1. CsRbAg2BrCl3 (Cm): r2SCAN (remark: without LO-TO splitting) highest zone-center phonon frequency 213 cm-1
2. SrMgSb (I4/mmm), under 2 GPa: PBEsol volume 27.6 Å³/atom
3. WRu2Zn (Fm-3m), under 2.5 GPa: HSE06 calculated band gap 0.00 eV
4. Co2PtPdSi2 (P4mm), [110] axis strained uniaxially by +2.25%: vdW-DF-cx volume 12.6 Å³/atom
5. Li5PO (P4/mmm): SCAN hole mass (harmonic mean over directions) 0.400 m_e
6. K2AcYSe4 (P2/m): DSH calculated band gap 3.77 eV
7. CoSc3N (Pm-3m): PBEsol elastic constant C44 59.40 GPa, largest spin moment on one atom 0.408 μB, Poisson's ratio (Hill average) 0.335, longitudinal speed of sound in a polycrystal 6.282 km/s, transverse speed of sound in a polycrystal 3.127 km/s, elastic Debye temperature 417.0 K
8. In2PBi (I-42d): PET-OMAD-S (machine-learned potential) mean lattice thermal conductivity at 300 K 3.696 W/(m K), lattice thermal conductivity across the c axis at 300 K 3.978 W/(m K), lattice thermal conductivity along the c axis at 300 K 3.132 W/(m K), mean lattice thermal conductivity at 300 K with a single isotope of each element 3.698 W/(m K)
9. Nb3Mn2Fe (P4/mmm): r2SCAN (remark: without LO-TO splitting) highest zone-center phonon frequency 286 cm-1
10. NbIrIn (P-62m): HSE12s calculated band gap 0.00 eV
11. Co4Ti3Ni (Im-3m): optB88-vdW density of states within about 0.2 eV of the Fermi level 1.094 states/eV per atom, spin polarisation near the Fermi level -3.31 %, largest spin moment on one atom 0.041 μB
12. Ta2Rh (I4/mcm): LDA density of states within about 0.2 eV of the Fermi level 0.692 states/eV per atom
13. AlTaO4 (F-43m), on the lattice of AlVO4: OFR2 calculated band gap 4.99 eV
14. ordered In0.5Al0.5Ag3 (P4/mmm): PET-MAD-S 1.6 (machine-learned potential) bulk modulus 80 GPa
15. NaLiCdI4 (P2/m): r²SCAN+D3(BJ)-ATM highest zone-centre vibration of the computed cell 228.2 cm⁻¹
16. Nb2O5 (Fdd2): mBEEF (remark: doubtful: it includes the strain energy of another functional's geometry) formation energy -2.78 eV/atom; vs expt.: Nb2O5 (phase not stated): formation enthalpy -463.2 kcal/mol (298 K)
17. Ca2TeF2 (I4/mmm): PBEsol (remark: without LO-TO splitting) highest zone-center phonon frequency 321 cm-1
18. La2AgAl7 (P4mm): PET-OMAD-S (machine-learned potential) shear modulus (Hill average) 31.67 GPa, Young's modulus (Hill average) 82.75 GPa, elastic constant C11 100.1 GPa, elastic constant C12 55.75 GPa, elastic constant C13 52.67 GPa, elastic constant C33 120.4 GPa
19. VGeP (I4mm): r2SCAN lowest optical phonon at the zone centre (negative if imaginary) 177.4 cm⁻¹
20. YAgTe2 (P212121): N12 calculated band gap 0.56 eV
21. In3Ga2P2Sb3 (R3m): MACE-MPA-0+D3(BJ) (machine-learned potential) elastic constant C44 14.82 GPa, Poisson's ratio (Hill average) 0.343, Vickers hardness (empirical estimate) 2.715 GPa, longitudinal speed of sound in a polycrystal 3.776 km/s, transverse speed of sound in a polycrystal 1.844 km/s, elastic Debye temperature 201.6 K
22. MgGa2PbN4 (I-42m), constrained to the MgGa2SnN4 lattice: LDA calculated smallest direct gap 0.782 eV
23. LaCuGa6 (P4/mmm): PET-OMAD-S (machine-learned potential) shear modulus (Hill average) 25.24 GPa, Young's modulus (Hill average) 67.59 GPa, elastic constant C11 88.37 GPa, elastic constant C12 61.73 GPa, elastic constant C13 52.81 GPa, elastic constant C33 122.3 GPa
24. NiRhAl2 (P3m1), constrained to the NiCuAl2 lattice: r2SCAN resistivity times mean free path, ρλ (in the basal plane) 7.640 10⁻¹⁶ Ω m², resistivity times mean free path, ρλ (along c) 17.17 10⁻¹⁶ Ω m²
25. V4MoAl (P4/mmm), under 2 GPa: HSE06 volume 13.6 Å³/atom
26. CaRuGa2 (P4/mmm): PBEsol density of states within about 0.2 eV of the Fermi level 0.331 states/eV per atom, mean Fermi velocity 5.079 10⁵ m/s, shear modulus (Hill average) 57.44 GPa, Young's modulus (Hill average) 143.3 GPa, elastic constant C11 165.0 GPa, elastic constant C12 67.89 GPa
27. Y3PdZn3Si2 (P-62m): HSE06 (remark: doubtful: it includes the strain energy of another functional's geometry) formation energy -0.80 eV/atom
28. SrMg2TeO6 (R-3): r2SCAN (remark: doubtful: two programs disagree under PBEsol) birefringence (extraordinary less ordinary index) 0.050
29. BeO (I4/m): PET-MAD-S 1.6+D3(BJ) (machine-learned potential) mean lattice thermal conductivity at 300 K 111.2 W/(m K), lattice thermal conductivity across the c axis at 300 K 90.50 W/(m K), lattice thermal conductivity along the c axis at 300 K 152.5 W/(m K), mean lattice thermal conductivity at 300 K with a single isotope of each element 111.6 W/(m K); vs expt.: BeO (P63mc): thermal conductivity 2.5 W/(cm K) (approximate), thermal conductivity 272 W/(m K) (300 K, 99.5% BeO); BeO (bromellite, P63mc): thermal conductivity 370 W/(m K) (in the basal plane)
30. Sr2Mn2SnGe (Imma): r2SCAN (remark: not the ground state; doubtful) formation energy -0.48 eV/atom
31. Ca2RhN2 (I4/mmm): PBEsol (remark: without LO-TO splitting) highest zone-center phonon frequency 746 cm-1
32. SbAlNP (P2221): LDA (remark: doubtful: it includes the strain energy of another functional's geometry) formation energy -0.23 eV/atom